a free-standing (001) film of 5 cation layers cut from β (C2/m) Ga2O3, indexed on a 12.2 × 3.0 × 5.8 Å cell, bare by r²SCAN+rVV10 (remark: not checked against measurements) -> magnitude of the vacuum potential step across the slab 1.31 eV